Computed values

r²SCAN gives ZrFe2P2 in P-3m1 a states at the Fermi level of 0.62 per eV per atom.

r²SCAN predicts that InZrS$_2$ in R3m, rhombohedral has a states at the Fermi level of 0.49 per eV per atom.

r²SCAN predicts that La$_2$NiPdGe$_2$ in P-6m2, hexagonal has a states at the Fermi level of 1.05 per eV per atom.

r²SCAN gives Ba$_2$Au$_3$Sn$_4$Bi in P-4m2, tetragonal a states at the Fermi level of 0.34 per eV per atom.